A neutral vacancy (site 3 of 4) in aluminium in P31m, No. 157 (54-atom cell, from the pure elements) was studied in DFT-r2SCAN, where its formation energy equals 0.69 eV.
Within N12, neutral antisite phosphorus on the arsenic sublattice (site 2 of 3) in Ta₃Nb₅As₃P₅ in Cm, No. 8 (32-atom cell, from the pure elements) (remark: doubtful: it includes the strain energy of another functional's geometry) is found to have a formation energy of -0.56 eV.
Within DFT-r2SCAN, a (101̄0)-oriented surface of RbTlI₂ in R3̄m, No. 166 (8.7 Å film) is found to have an electron affinity of 2.48 eV.
A neutral arsenic interstitial in Ca₈As₅Se in I4̄, No. 82 (28-atom cell, from the pure elements) was studied in DFT-HSE06 (remark: doubtful: it includes the strain energy of another functional's geometry), where its formation energy equals 0.78 eV.